{"formula": "uncovered (110) face of molybdenum", "case": "surface Mo atom (bonded to 10 Mo, and to Si of the adsorbate; 0.1 Å above the adsorbate-free surface's top heavy atom) beside the adsorbed product of the step SiH3(NiPr2) → SiH3* + NiPr2*, surface coverage 0.89 nm⁻²", "xc": "RPBE ΔSCF on r2SCAN+rVV10 geometries", "remark": "its lab check passed, but had no case like this; the product may have lower forms", "Mo 3d5/2 binding energy (referenced to the Fermi level, calibrated to one measured line) [eV]": 227.65, "molybdenum 3d5/2 core-electron binding energy shift (ΔCEBE) from the same level in the substrate [eV]": -0.24}